Calculated properties

Mg2TiGeO6 [R3], neutral Ti-on-Mg antisite defect (site 1 of 2), supercell size: 40 atoms by GGA-PBEsol → net μ_spin per cell 2.001 Bohr magnetons, largest atomic spin magnetic moment 0.752 Bohr magnetons
FeSi-type RuSi [P213], neutral Si vacancy defect, 32-atom simulation cell, Ru-rich chemical potentials by LDA → defect formation energy 1.83 eV
Mn2CoPd(110) [P4/mmm], d_slab = 8.3 Å by GGA-PBEsol → average nearest-neighbor distance ⟨d_NN⟩ 2.469 Å, film thickness measured between the outermost atomic centers 6.221 Å, min. internuclear distance 2.356 Å
ordered In0.4Ga0.4Al0.2As [R3m] by PET-OMAD-S (machine-learned potential) → B_0 59 GPa
monoclinic Bi2Pd(110), d_slab = 8.2 Å by GGA-PBE → surface energy σ 0.64 J m⁻²
AlSb, (110) film, about 13 Å thick by GGA-PBEsol → IP 4.85 eV
Cd2Ta2O7 [Fd-3m], neutral O vacancy defect (4-fold site), supercell size: 44 atoms by GGA-PBEsol → mean radial displacement of the defect's first coordination shell (positive outward) -0.011 Å, largest displacement of a host atom 0.022 Å
W2MoTeS2Se3, sheet by GGA-PBEsol (remark: doubtful) → conduction band minimum below the vacuum level 3.80 eV
Ga2GeSiO7(010) [Cm], d_slab = 8.2 Å by HSE06@PBE → calculated energy band gap 4.64 eV
Ag2CuSn(010) [P21/m], d_slab = 9.1 Å by LDA → work function Φ 4.72 eV
ordered BaZr0.5Ti0.5O3 [P4mm], F substitutional on O (next to 2 Zr), site fraction 1/24 by SevenNet-0 (machine-learned potential) → substitutional energy -0.30 eV
AlInGaPSb2 [C2221], (110) surface, 5.7 Å film by LDA → calculated direct band gap 0.857 eV
K4ZnP2 [R-3m], neutral Zn vacancy, 28-atom cell by HSE06 (remark: doubtful: the run may have ended in a false, metastable or unconverged electronic or spin state) → calculated largest gap near E_F 1.103 eV, calculated energy separation between the highest filled and lowest empty states 1.103 eV, net μ_spin per cell 2 Bohr magnetons, largest atomic spin magnetic moment 0.352 Bohr magnetons
beta-Ge3N4 by GGA-PBEsol (remark: doubtful) → formation enthalpy -0.14 eV per atom [lab value: Ge3N4 (phase not stated): formation enthalpy = -15.7 kcal/mol (298 K)]
Cu2S, (001) film, about 8 Å thick, with Ag for the outermost Cu by GGA-PBEsol → conduction band minimum below the vacuum level 3.38 eV
Ni3Si [Pm-3m], neutral Si-on-Ni antisite, 32-atom cell by GGA-PBEsol → mean radial displacement of the defect's first coordination shell (positive outward) 0.000 Å, largest displacement of a host atom 0.125 Å
Ba2TaZrO6 [P4/mmm], neutral Ba vacancy defect, relative to the pure elements, supercell of 30 atoms by optB88-vdW (remark: doubtful: it includes the strain energy of another functional's geometry) → defect formation energy 2.30 eV
ordered InAs0.8Sb0.2(100) [I-4m2], d_slab = 6.6 Å by GGA-PBEsol → surface energy σ 0.55 J m⁻²
PbNbO3 [Pm-3m] by LDA → DOS within ~0.4 eV of E_F 0.393 states/eV per atom
CaSb2, film, in (010) orientation,, approx. thickness 9 Å, La instead of the outermost Ca by GGA-PBE → work function Φ 3.67 eV
HfSn3S8 [R-3m] by r²SCAN → unit cell dimension a 7.381 Å, c-axis length 17.99 Å
CdZn5O6 [P3m1], Fe substitutional on Zn (site 2 of 5), site fraction 1/20 by r²SCAN (remark: doubtful: the moment doesn't fit the electron count, so bands are partly filled on this k-mesh) → net μ_spin per cell 4.875 Bohr magnetons, largest atomic spin magnetic moment 3.647 Bohr magnetons
rutile-type SiO2(001), d_slab = 8.0 Å by r²SCAN (remark: doubtful: it includes the strain energy of another functional's geometry) → surface energy σ 2.85 J m⁻² [lab value: SiO2 (amorphous): mean surface energy = 0.259 J/m² (296 K, surface enthalpy, dried precipitated silica gel, heat of solution calorimetry)]
LiHS [Pmc21], Sb substituting for S (site 1 of 2), 1 in 8 by GGA-PBEsol → net μ_spin per cell 1 Bohr magnetons, largest atomic spin magnetic moment 0.286 Bohr magnetons